Computed values

cubic HgFe₃C [Pm-3m, No. 221] | PET-OMat-S (machine-learned potential) (remark: without LO-TO splitting) | highest zone-center phonon frequency: 551 cm-1